First-principles data

Crystal  Space group  System  Theory  Result  measured
La3 O7 Sb1  Cmcm, orthorhombic  -  r2SCAN meta-GGA  STH level depth 2.06 eV; self-trapping energy of the hole polaron 0.589 eV  -
magnesite (MgCO3)  -  -  r2SCAN+U  mass density 3.02 g/cm3; decomposition energy (negative if stable) -150 meV atom⁻¹  density = 3.009 g/cm³ (calcite type, 298 K, X-ray density)
Ag1 Al1 Cu1 In1 Te4(101) slab  I-4, tetragonal  -  r2SCAN+rVV10  surface energy σ 0.5 J/m^2  -
Y-Ru-Al compound YRuAl  Pnma, orthorhombic  -  r2SCAN+rVV10  calculated bandgap 0.0 eV  -
Cu3SiTe4  I-42m  (102) surface  r2SCAN meta-GGA  r²SCAN adsorption energy E_ads of molecularly adsorbed NH3 -1.39 eV  -
potassium copper telluride KCuTe  P6_3/mmc, hexagonal  (11-23) surface plane  r2SCAN meta-GGA  surface energy σ 0.4 J/m^2  -
palladium germanide Pd3Ge2  Cmcm, orthorhombic  -  r2SCAN meta-GGA  net spin moment 0.0 Bohr magnetons per atom  -
sodium silicide NaSi  C2/c, monoclinic  (100) surface plane  r2SCAN+rVV10  ionization potential (IP) 3.3 eV  -